[rev-vdW-DF2] bare Cu(100) surface, ordered monolayer of the phosphonic acid C12H11O3P (R-PO(OH)2 → RPO3H* + ½ H2, R = biphenyl-4-yl), surface density 3.94 molecules per nm², 2 in each cell (remark: not checked against measurements): reaction energy per molecule (from the uncoated surface and the gas, negative if favourable) = -2.42 eV, reaction energy per area (from the uncoated surface and the gas, negative if favourable) = -9.5 eV/nm², work function of the uncoated surface = 4.82 eV
[optB88-vdW on rev-vdW-DF2 geometries] (001) face of bare monoclinic HfO2, ordered monolayer of the phosphonic acid C2H7O3P (R-PO(OH)2 → RPO3H* + H*, R = ethyl, H* on a surface anion), surface density 2.53 molecules per nm², 2 in each cell (remark: not checked against measurements; protons moved, so the layer isn't quite the equation's product; includes a rearrangement of the surface): reaction energy per molecule (from the uncoated surface and the gas, negative if favourable) = -4.06 eV
[r2SCAN+rVV10 on rev-vdW-DF2 geometries] bare (0001) surface of α-Al2O3, ordered monolayer of the phosphonic acid C4H11O3P (R-PO(OH)2 → RPO3H* + H*, R = butyl, H* on a surface anion), surface density 5.11 molecules per nm², 1 in each cell (remark: not checked against measurements; protons moved, so the layer isn't quite the equation's product; includes a rearrangement of the surface): reaction energy per molecule (from the uncoated surface and the gas, negative if favourable) = -3.98 eV